Calculated properties

crystal & symmetry & case & functional & result \\
\hline
TaNi2B4 & Immm & at 4.5 GPa & r²SCAN & cell volume per atom 8 Å^3/atom \\
HfZr3Co4 & Pmmm & - & MACE-MPA-0 (machine-learned potential) & enthalpy of formation -0.3 eV/atom \\
YPdSn2 & P4/nmm & - & PET-OMat-S (machine-learned potential) & enthalpy of formation -0.7 eV/atom \\
Mg2ZrTiO6 & R3 & +1.2% biaxial strain in the (11-20) plane & r²SCAN & calculated electronic band gap 3.9 eV \\